Calculated properties

r²SCAN run on Ba2NH (R-3m), (10-14) surface, ending in Ba over NH finished: Δz of surface Ba (positive away from the slab center) = -0.04 Å
HSE06 run on beta-Ga2O3, Cl dopant on an O site neighboring a Ca dopant on a Ga site (remark: shallow levels aren't counted) finished: highest stable charge state = 2 e, most negative thermodynamically stable charge state = 0 e